DFT results

- Ni(iPr-amd)2 adsorbed on Al/Ni-terminated NiAl(110) precovered with 1.8 CH3CH(CH2)CH3 per nm², 1.64 nm² cell, iPr-amd: N,N'-diisopropylacetamidinate: rev-vdW-DF2 closest Ni(ads)–Al(surf) contact 2.69 Å, shortest bond from adsorbate Ni to surface Ni 2.69 Å, closest N(ads)–Al(surf) contact 1.99 Å, d_max(C-C) within the adsorbate 1.54 Å, longest nickel-nitrogen bond length in the adsorbate 2.11 Å, longest carbon-nitrogen bond length in the adsorbate 1.52 Å